Simulation summary

| Formula | Symmetry | System | Functional | Result | experimental value |
|---|---|---|---|---|---|
| β-Si3N4 | P63/m | +2.4% biaxial strain in the (0001) plane | r2SCAN | computed band gap Eg 4.88 eV | unstrained Si3N4 (amorphous): band gap 5.0 eV (stoichiometric) |
| tetragonal iron telluride | P4/nmm | cell parameters taken from FeSe | LDA | net magnetization 0.91 μB per atom | - |
| Co2P | Fm-3m | - | optB86b-vdW | formation energy per atom -0.59 eV atom⁻¹ | Co2P (Pnma): formation enthalpy -45 kcal/mol (298 K) |
| hexagonal graphite (carbon) | - | under biaxial strain of +1% in the (0001) plane | rVV10 | strain-induced change in total energy 6.556 meV/atom; average in-plane stress (tensile positive) 11.59 GPa | - |